DFT results

HSE06 gives a pair made of a substitutional oxygen impurity at the nitrogen site and a substitutional carbon impurity at the nitrogen site (O_N–C_N) in w-aluminum nitride (charge -1, spin 1/2, about Cs symmetry, nucleus: N with 4 Al at 1.87 to 1.90 Å, 1.9 Å from the atom with the most spin, mean of 2 alike) (remark: this charge is never the stable one) a principal ¹⁴N hyperfine value (smallest in size) of 28.0 MHz, a principal ¹⁴N hyperfine value (middle in size) of 28.2 MHz, a principal ¹⁴N hyperfine value (largest in size) of 33.9 MHz and a core-polarization part of the isotropic ¹⁴N hyperfine coupling of -1.24 MHz.